{"compound": "BaRh2B2", "space_group": "I4/mmm", "system": "neutral hydrogen interstitial (H_i), 25-atom cell, from the pure elements", "method": "MS-PBEl", "remark": "doubtful: it includes the strain energy of another functional's geometry", "defect formation energy [eV]": -0.52}
{"compound": "La2SnI2", "space_group": "P-3m1", "system": "neutral argon interstitial (Ar_i), 35-atom cell, from the pure elements", "method": "SCAN", "remark": "doubtful: it includes the strain energy of another functional's geometry", "defect formation energy [eV]": 0.89}
{"compound": "Ca3Pt2Ge3", "space_group": "P2_1/m", "system": "neutral vacant calcium site (Vac_Ca) (9-fold site), 32-atom cell, from the pure elements", "method": "PET-OMat-S (machine-learned potential)", "defect formation energy [eV]": 2.57}
{"compound": "alpha-Y2Si2O7", "space_group": "P-1", "system": "neutral O vacancy (site 2 of 14), 44-atom cell, from the pure elements", "method": "PBEsol", "defect formation energy [eV]": 5.51}
{"compound": "In4Ga2Te3Se3", "space_group": "P3m1", "system": "neutral antisite gallium on the selenium sublattice (Ga_Se) (site 2 of 3), 36-atom cell, from the pure elements", "method": "r2SCAN+rVV10", "defect formation energy [eV]": 3.17}
{"compound": "MgVRuCo", "space_group": "F-43m", "system": "neutral vacant ruthenium site (Va_Ru), 32-atom cell, from the pure elements", "method": "PBEsol", "defect formation energy [eV]": 1.60}
{"compound": "AuSbTe2", "space_group": "Cmmm", "system": "neutral Au interstitial, 32-atom cell, from the pure elements", "method": "rev-vdW-DF2", "defect formation energy [eV]": 1.25}
{"compound": "W3MoS3Te5", "space_group": "P1", "system": "neutral vacant sulfur site (Vac_S) (site 1 of 3), 24-atom cell, from the pure elements", "method": "r2SCAN+rVV10", "defect formation energy [eV]": 3.80}
{"compound": "Ir2CuAl4", "space_group": "R-3m", "system": "neutral vacant copper site (Vac_Cu), 49-atom cell, from the pure elements", "method": "r²SCAN", "defect formation energy [eV]": 0.68}
{"compound": "Fe5GaP", "space_group": "P4/mmm", "system": "neutral antisite iron on the phosphorus sublattice (Fe_P), 28-atom cell, from the pure elements", "method": "OFR2", "remark": "doubtful: it includes the strain energy of another functional's geometry", "defect formation energy [eV]": 2.60}
{"compound": "CaLa2Bi9", "space_group": "P4/mmm", "system": "neutral H interstitial, 24-atom cell, from the pure elements", "method": "HSE06", "remark": "doubtful: it includes the strain energy of another functional's geometry", "defect formation energy [eV]": 1.03}
{"compound": "Ni6In2N", "space_group": "Fm-3m", "system": "neutral vacant nitrogen site (Vac_N), 36-atom cell, from the pure elements", "method": "r²SCAN", "defect formation energy [eV]": 0.66}
{"compound": "Ti4SnTe8", "space_group": "R-3m", "system": "neutral C interstitial, 26-atom cell, from the pure elements", "method": "vdW-DF2", "remark": "doubtful: it includes the strain energy of another functional's geometry", "defect formation energy [eV]": 0.80}
{"compound": "RuFeTe4", "space_group": "P2/m", "system": "neutral vacant ruthenium site (Vac_Ru), 24-atom cell, from the pure elements", "method": "r2SCAN+rVV10", "defect formation energy [eV]": 1.93}
{"compound": "Zr3CN", "space_group": "R3m", "system": "neutral vacant carbon site (Vac_C), 35-atom cell, from the pure elements", "method": "HSE06", "remark": "doubtful: it includes the strain energy of another functional's geometry", "defect formation energy [eV]": 2.54}
{"compound": "SrMg2Sn2", "space_group": "P4/nmm", "system": "neutral antisite tin on the magnesium sublattice (Sn_Mg) (5-fold site), 30-atom cell, from the pure elements", "method": "r²SCAN", "defect formation energy [eV]": 0.91}
{"compound": "Ba5GaSi2", "space_group": "I4/mcm", "system": "neutral vacant barium site (Vac_Ba) (13-fold site), 32-atom cell, from the pure elements", "method": "PET-MAD-S 1.6 (machine-learned potential)", "defect formation energy [eV]": 1.54}
{"compound": "Sc3ZrGa12", "space_group": "P4/mmm", "system": "neutral Ga vacancy (site 2 of 5), 32-atom cell, from the pure elements", "method": "r2SCAN+rVV10", "remark": "doubtful", "defect formation energy [eV]": 0.66}
{"compound": "Ti2Cu3Al", "space_group": "P63/mmc", "system": "neutral Al vacancy, 36-atom cell, from the pure elements", "method": "SOGGA", "remark": "doubtful: it includes the strain energy of another functional's geometry", "defect formation energy [eV]": 3.20}
{"compound": "Ga5AlP2Sb4", "space_group": "P1", "system": "neutral vacant gallium site (Vac_Ga) (site 1 of 3), 24-atom cell, from the pure elements", "method": "HSE06", "remark": "doubtful: it includes the strain energy of another functional's geometry", "defect formation energy [eV]": 3.20}
{"compound": "PdNiCu", "space_group": "I4mm", "system": "neutral antisite copper on the nickel sublattice (Cu_Ni), 27-atom cell, from the pure elements", "method": "HSE06", "remark": "doubtful: it includes the strain energy of another functional's geometry", "defect formation energy [eV]": -1.64}
{"compound": "Cd4Zn2Se5Te", "space_group": "P3m1", "system": "neutral antisite zinc on the cadmium sublattice (Zn_Cd) (site 3 of 4), 36-atom cell, from the pure elements", "method": "PET-OMat-S (machine-learned potential)", "defect formation energy [eV]": -0.28}
{"compound": "CaTi2Ir2", "space_group": "I4/mmm", "system": "neutral Ca vacancy, 25-atom cell, from the pure elements", "method": "PET-MAD-S 1.6 (machine-learned potential)", "defect formation energy [eV]": 3.68}
{"compound": "La2FeAlO6", "space_group": "I4/m", "system": "neutral vacant aluminum site (Vac_Al), 40-atom cell, from the pure elements", "method": "WC", "remark": "not the ground state; doubtful: it includes the strain energy of another functional's geometry", "defect formation energy [eV]": 6.77}
{"compound": "Mg2Y3", "space_group": "P4/mmm", "system": "neutral vacant magnesium site (Vac_Mg) (site 1 of 2), 40-atom cell, Y-rich", "method": "r²SCAN", "defect formation energy [eV]": 1.50}
{"compound": "Ti7Al", "space_group": "Fm-3m", "system": "neutral vacant aluminum site (Vac_Al), 32-atom cell, Al-rich", "method": "BEEF-vdW", "defect formation energy [eV]": 3.37}
{"compound": "Na3Ba3PBi2", "space_group": "P31m", "system": "neutral vacant bismuth site (Vac_Bi), 27-atom cell, from the pure elements", "method": "r2SCAN+rVV10", "remark": "doubtful", "defect formation energy [eV]": 3.81}
{"compound": "Na2LaBiTe4", "space_group": "P2/m", "system": "neutral vacant sodium site (Vac_Na) (site 2 of 2), 32-atom cell, from the pure elements", "method": "GAM", "remark": "doubtful: it includes the strain energy of another functional's geometry", "defect formation energy [eV]": 2.24}
{"compound": "Mg2FeRh4Ge", "space_group": "P4/mmm", "system": "neutral antisite rhodium on the magnesium sublattice (Rh_Mg) (site 1 of 2), 32-atom cell, from the pure elements", "method": "r²SCAN", "defect formation energy [eV]": 1.99}
{"compound": "HfTa5N6", "space_group": "P-3m1", "system": "neutral vacant nitrogen site (Vac_N) (site 1 of 3), 48-atom cell, from the pure elements", "method": "PBEsol", "defect formation energy [eV]": 3.50}
{"compound": "B3N2As", "space_group": "P3m1", "system": "neutral antisite boron on the arsenic sublattice (B_As) (site 2 of 2), 48-atom cell, from the pure elements", "method": "r2SCAN+rVV10", "remark": "doubtful", "defect formation energy [eV]": -3.48}
{"compound": "Sc4CuC2Sb", "space_group": "P-6m2", "system": "neutral Sc vacancy (site 2 of 2), 32-atom cell, from the pure elements", "method": "r²SCAN", "defect formation energy [eV]": 3.37}